crystal	symmetry	functional	result
VCr4Al	F-43m	DFT (r2SCAN)	plasma frequency 4.05 eV; rms Fermi velocity 4.24 ×10⁵ m/s; resistivity times mean free path 14.1 ×10⁻¹⁶ Ω m²
RhPd3Ge2	Pmc21	DFT (r2SCAN)	plasma frequency 3.04 eV; rms Fermi velocity 4.54 ×10⁵ m/s; resistivity times mean free path 26.0 ×10⁻¹⁶ Ω m²; lowest plasma frequency 2.01 eV; highest plasma frequency 3.83 eV; resistivity times mean free path along best axis 17.3 ×10⁻¹⁶ Ω m²